According to HSE, a substitutional tellurium impurity at the sulfur site (Te_S) in monoclinic Ag₃SbS₂Se₂ (space group C2) (1/8 substitution) (remark: doubtful) has a calculated widest band gap in the vicinity of the Fermi level of 0.769 eV.
According to SevenNet-0+D3(BJ) (machine-learned potential), a substitutional gallium impurity at the indium site (Ga_In) (site 8 of 8) in monoclinic In₈As₅Sb₃ (space group Pm) (1/16 substitution) has a ΔE_sub of -0.16 eV.
According to MS-B86bl, a neutral chlorine self-interstitial (Clᵢ) in monoclinic WCl₄ (tungsten chloride) (space group C2/m) (40-atom supercell) has a net magnetic moment of the simulation cell (spin only) of 1 μB and a highest spin magnetic moment among all atomic sites of 0.307 μB.
At the HISS level, the (110) surface of Hf4ZrC2N3 (space group I4mm) (6.8 Å film) (remark: doubtful) shows a work function of 2.45 eV.